Computed values

Q: What does DD-r²SCANH with spin-orbit coupling give for RbGaMo2O8 [P-3m1]?
A: The excess of the least direct gap over the band gap by DD-r2SCANH is 0.05 eV.

Task: estimate the HSE06 result for the sodium lutetium telluride NaLuTe2 [#227].
Answer: theoretical least direct gap 1.96 eV

Q: What does r²SCAN give for L12 ScGa3 [#221]?
A: The density is 6.24 g/cm³, the energy above competing phases is -44 meV/atom, the cohesive energy is 3.64 eV/atom and the states at Fermi level is 0.46 per eV per atom.

Task: estimate the RPBE result for the (1 3 1) facet of cobalt nickel iridium phosphide Co2Ni3IrP3 [#38] (remark: relaxed again to a volume 8% larger than its try's).
Answer: adsorption energy of N by RPBE 0.26 eV, adsorption energy of O by RPBE 0.39 eV and adsorption energy of N less that of O by RPBE -0.13 eV

Q: What does r²SCAN give for BaZn2O3 [Cmc21]?
A: The formation energy is -2.05 eV per atom.

Q: What does r²SCAN give for intermetallic SrAl4 [#139]?
A: The volume is 22.2 Å³ per atom.

Task: estimate the r²SCAN result for intermetallic Co2Ni3Al4 [#139] (remark: the magnetic order is undecided).
Answer: magnetic moment 0.35 μB per atom

Q: What does VASP (PBE+U) give for the strained NiO/MgO/MgO/Pd(100) system (ε = −2%)?
A: The work function is 4.03 eV, the ordering energy is 545 meV, the film's stress is -29.6 N/m and the work of separation is 0.703 J/m².